{"formula": "Sc₃Ge₂", "sg": "P4/mbm", "xc": "r²SCAN", "bare plasma frequency ωpl [eV]": 3.04, "r.m.s. Fermi speed [×10⁵ m/s]": 2.81, "product of resistivity and mean free path [×10⁻¹⁶ Ω m²]": 16.3, "plasma frequency along the direction where it is lowest [eV]": 1.89, "maximum Drude plasma frequency [eV]": 3.48, "product of bulk resistivity and mean free path (ρ0λ) along the optimal axis [×10⁻¹⁶ Ω m²]": 12.5}
{"formula": "Nb₄RuIr₃", "sg": "Pmmm", "xc": "r²SCAN", "bare plasma frequency ωpl [eV]": 6.86, "r.m.s. Fermi speed [×10⁵ m/s]": 5.92, "product of resistivity and mean free path [×10⁻¹⁶ Ω m²]": 6.68, "plasma frequency along the direction where it is lowest [eV]": 6.47, "maximum Drude plasma frequency [eV]": 7.06, "product of bulk resistivity and mean free path (ρ0λ) along the optimal axis [×10⁻¹⁶ Ω m²]": 6.32}
{"formula": "CaPd₃Al", "sg": "Cm", "xc": "r²SCAN", "bare plasma frequency ωpl [eV]": 3.85, "r.m.s. Fermi speed [×10⁵ m/s]": 6.13, "product of resistivity and mean free path [×10⁻¹⁶ Ω m²]": 21.2, "plasma frequency along the direction where it is lowest [eV]": 3.32, "maximum Drude plasma frequency [eV]": 4.68, "product of bulk resistivity and mean free path (ρ0λ) along the optimal axis [×10⁻¹⁶ Ω m²]": 15.1}
{"formula": "Tb₅Ga₃", "sg": "I4/mcm", "xc": "r²SCAN", "bare plasma frequency ωpl [eV]": 1.77, "r.m.s. Fermi speed [×10⁵ m/s]": 2.04, "product of resistivity and mean free path [×10⁻¹⁶ Ω m²]": 35.2, "plasma frequency along the direction where it is lowest [eV]": 1.25, "maximum Drude plasma frequency [eV]": 1.98, "product of bulk resistivity and mean free path (ρ0λ) along the optimal axis [×10⁻¹⁶ Ω m²]": 28.8}
{"formula": "LaMg₈Ni₄", "sg": "I4/mmm", "xc": "r²SCAN", "bare plasma frequency ωpl [eV]": 3.27, "r.m.s. Fermi speed [×10⁵ m/s]": 3.42, "product of resistivity and mean free path [×10⁻¹⁶ Ω m²]": 17.2, "plasma frequency along the direction where it is lowest [eV]": 2.79, "maximum Drude plasma frequency [eV]": 3.49, "product of bulk resistivity and mean free path (ρ0λ) along the optimal axis [×10⁻¹⁶ Ω m²]": 15.6}
{"formula": "Y₃Au₃Zn₈", "sg": "C2/m", "xc": "r²SCAN", "bare plasma frequency ωpl [eV]": 3.70, "r.m.s. Fermi speed [×10⁵ m/s]": 4.55, "product of resistivity and mean free path [×10⁻¹⁶ Ω m²]": 18.8, "plasma frequency along the direction where it is lowest [eV]": 2.79, "maximum Drude plasma frequency [eV]": 4.62, "product of bulk resistivity and mean free path (ρ0λ) along the optimal axis [×10⁻¹⁶ Ω m²]": 12.7}
{"formula": "MoFeNi2", "sg": "I4/mmm", "xc": "r²SCAN", "bare plasma frequency ωpl [eV]": 4.08, "r.m.s. Fermi speed [×10⁵ m/s]": 3.34, "product of resistivity and mean free path [×10⁻¹⁶ Ω m²]": 10.9, "plasma frequency along the direction where it is lowest [eV]": 3.98, "maximum Drude plasma frequency [eV]": 4.13, "product of bulk resistivity and mean free path (ρ0λ) along the optimal axis [×10⁻¹⁶ Ω m²]": 10.6}
{"formula": "MgNbNiIr", "sg": "F4̄3m", "xc": "r²SCAN", "bare plasma frequency ωpl [eV]": 0.55, "r.m.s. Fermi speed [×10⁵ m/s]": 1.79, "product of resistivity and mean free path [×10⁻¹⁶ Ω m²]": 328}
{"formula": "MgFe₆Ge₆", "sg": "P6/mmm", "xc": "r²SCAN", "bare plasma frequency ωpl [eV]": 1.86, "r.m.s. Fermi speed [×10⁵ m/s]": 2.80, "product of resistivity and mean free path [×10⁻¹⁶ Ω m²]": 42.1, "plasma frequency along the direction where it is lowest [eV]": 1.74, "maximum Drude plasma frequency [eV]": 1.92, "product of bulk resistivity and mean free path (ρ0λ) along the optimal axis [×10⁻¹⁶ Ω m²]": 39.5}
{"formula": "La₄SiTe₂S", "sg": "P2/m", "xc": "r2SCAN+rVV10", "bare plasma frequency ωpl [eV]": 3.08, "r.m.s. Fermi speed [×10⁵ m/s]": 5.04, "product of resistivity and mean free path [×10⁻¹⁶ Ω m²]": 27.5, "plasma frequency along the direction where it is lowest [eV]": 2.48, "maximum Drude plasma frequency [eV]": 3.55, "product of bulk resistivity and mean free path (ρ0λ) along the optimal axis [×10⁻¹⁶ Ω m²]": 21.4}
{"formula": "ScNi₅P₂", "sg": "Immm", "xc": "r²SCAN", "bare plasma frequency ωpl [eV]": 3.11, "r.m.s. Fermi speed [×10⁵ m/s]": 2.67, "product of resistivity and mean free path [×10⁻¹⁶ Ω m²]": 15.7, "plasma frequency along the direction where it is lowest [eV]": 2.84, "maximum Drude plasma frequency [eV]": 3.27, "product of bulk resistivity and mean free path (ρ0λ) along the optimal axis [×10⁻¹⁶ Ω m²]": 14.3}
{"formula": "SrCoSi", "sg": "P4/nmm", "xc": "r2SCAN+rVV10", "bare plasma frequency ωpl [eV]": 3.34, "r.m.s. Fermi speed [×10⁵ m/s]": 4.57, "product of resistivity and mean free path [×10⁻¹⁶ Ω m²]": 20.6, "plasma frequency along the direction where it is lowest [eV]": 3.19, "maximum Drude plasma frequency [eV]": 3.62, "product of bulk resistivity and mean free path (ρ0λ) along the optimal axis [×10⁻¹⁶ Ω m²]": 18.5}